DFT results

compound & space group & case & functional & shortest F-Mo distance [Å] & displacement of F off the lattice site [Å] \\
\hline
Mo & Im-3m, cubic & W-F complex (substitutional W and off-center substitutional F on two Mo sites), supercell of 108 sites, pair distance 4.58 Å, ideal sites 4.46 Å apart, 1 shared host neighbour, F with 5 neighbouring Mo & DFT-r2SCAN & 2.19 & 1.05 \\